Simulation summary

formula  symmetry  theory  interband ε2 (0.5 eV)  interband ε2 (0.75 eV)  interband ε2 (1 eV)  interband ε2 (1.25 eV)  interband ε2 (1.5 eV)  interband ε2 (2 eV)
AgPdLa6  I4/mmm  r2SCAN meta-GGA  65  46  40  40  31  19